{"formula": "GaB2P3", "sg": "P3m1", "case": "+1.6% biaxial strain in the (0001) plane, other dimensions held", "xc": "LDA", "energy relative to the unstrained cell [meV/atom]": 6.458, "mean in-plane stress, positive in tension [GPa]": 4.606}
{"formula": "NaCaLaF6 (sodium calcium lanthanum fluoride)", "sg": "P3, #143", "case": "-1% biaxial strain in the (0001) plane", "xc": "r²SCAN", "energy relative to the unstrained cell [meV/atom]": 1.061, "mean in-plane stress, positive in tension [GPa]": -1.296}
{"formula": "rock-salt BaTe", "sg": "Fm-3m", "case": "-1.5% biaxial strain in the (001) plane", "xc": "PET-MAD-S 1.6+D3(BJ) (machine-learned potential)", "energy relative to the unstrained cell [meV/atom]": 5.164, "mean in-plane stress, positive in tension [GPa]": -1.375}
{"formula": "Rb2GeF4Br2", "sg": "I4/mmm", "case": "+2.25% biaxial strain in the (100) plane, other dimensions held", "xc": "PBEsol", "energy relative to the unstrained cell [meV/atom]": 2.548, "mean in-plane stress, positive in tension [GPa]": 0.688}
{"formula": "MnFe2", "sg": "Cmcm", "case": "-1.2% biaxial strain in the (100) plane", "xc": "MEAM (force field)", "energy relative to the unstrained cell [meV/atom]": 1.982, "mean in-plane stress, positive in tension [GPa]": -2.162}
{"formula": "ScAl3N4 (scandium aluminum nitride)", "sg": "R3m, #160", "case": "+0.75% biaxial strain in the (0001) plane", "xc": "PET-MAD-S 1.6 (machine-learned potential)", "energy relative to the unstrained cell [meV/atom]": 1.627, "mean in-plane stress, positive in tension [GPa]": 3.049}
{"formula": "AlB3N4", "sg": "P-4m2, #115", "case": "+3.6% biaxial strain in the (001) plane, other dimensions held", "xc": "GFN1-xTB (tight binding)", "energy relative to the unstrained cell [meV/atom]": 36.47, "mean in-plane stress, positive in tension [GPa]": 20.95}
{"formula": "sphalerite ZnSe", "case": "+3% uniaxial strain along [001], other dimensions held", "xc": "LDA", "energy relative to the unstrained cell [meV/atom]": 5.660, "uniaxial stress, positive in tension [GPa]": 2.789}